First-principles data

krypton–gold neutral-atom pair in isolation, lowest electronic state found, classical scattering by the repulsive part of the potential, by centre-of-mass energy; scalar-relativistic CCSD(T) (remark: not checked against measurements); momentum-transfer cross section at 100 eV 5.11 Å²; momentum-transfer cross section at 300 eV 3.33 Å²; momentum-transfer cross section at 1000 eV 1.91 Å²; momentum-transfer cross section at 3000 eV 1.05 Å²
gold–mercury neutral-atom pair in isolation, lowest electronic state found, classical scattering by the repulsive part of the potential, by centre-of-mass energy; scalar-relativistic CCSD(T) (remark: not checked against measurements); momentum-transfer cross section at 100 eV 6.16 Å²
hydrogen–molybdenum neutral-atom pair in isolation, lowest electronic state found, classical scattering by the repulsive part of the potential, by centre-of-mass energy; scalar-relativistic ωB97M-V (remark: not checked against measurements); momentum-transfer cross section at 100 eV 1.09 Å²; momentum-transfer cross section at 300 eV 0.512 Å²; momentum-transfer cross section at 1000 eV 0.172 Å²; momentum-transfer cross section at 3000 eV 0.0543 Å²
germanium–barium neutral-atom pair in isolation, lowest electronic state found, classical scattering by the repulsive part of the potential, by centre-of-mass energy; scalar-relativistic CCSD(T) (remark: not checked against measurements); momentum-transfer cross section at 100 eV 5.14 Å²; momentum-transfer cross section at 300 eV 3.14 Å²; momentum-transfer cross section at 1000 eV 1.73 Å²; momentum-transfer cross section at 3000 eV 0.903 Å²
an isolated pair of neutral Cu and Ba atoms, lowest electronic state found, classical scattering by the repulsive part of the potential, by centre-of-mass energy; scalar-relativistic CCSD(T) (remark: not checked against measurements; less sure, as one determinant describes the pair poorly); momentum-transfer cross section at 100 eV 4.39 Å²; momentum-transfer cross section at 300 eV 2.81 Å²; momentum-transfer cross section at 1000 eV 1.60 Å²; momentum-transfer cross section at 3000 eV 0.847 Å²
silicon–hafnium neutral-atom pair in isolation, lowest electronic state found, classical scattering by the repulsive part of the potential, by centre-of-mass energy; scalar-relativistic PBE0 (remark: not checked against measurements); momentum-transfer cross section at 100 eV 3.93 Å²; momentum-transfer cross section at 300 eV 2.40 Å²; momentum-transfer cross section at 1000 eV 1.23 Å²; momentum-transfer cross section at 3000 eV 0.625 Å²
an isolated pair of neutral C and V atoms, lowest electronic state found, classical scattering by the repulsive part of the potential, by centre-of-mass energy; scalar-relativistic PBE0 (remark: not checked against measurements); momentum-transfer cross section at 100 eV 1.85 Å²; momentum-transfer cross section at 300 eV 1.08 Å²; momentum-transfer cross section at 1000 eV 0.479 Å²; momentum-transfer cross section at 3000 eV 0.191 Å²
nickel–gallium neutral-atom pair in isolation, lowest electronic state found, classical scattering by the repulsive part of the potential, by centre-of-mass energy; scalar-relativistic CCSD(T) (remark: not checked against measurements); momentum-transfer cross section at 100 eV 3.54 Å²; momentum-transfer cross section at 300 eV 2.24 Å²